| compound | symmetry | case | theory | calculated energy band gap [eV] |
|---|---|---|---|---|
| InCu3O2 | R-3m | (0001) surface, 13.0 Å film | DFT-PBEsol | 0.26 |
| (010) ordered Hf0.5Ti0.5Si surface | Pmc21 | 5.1 Å film | optB88-vdW | 0.00 |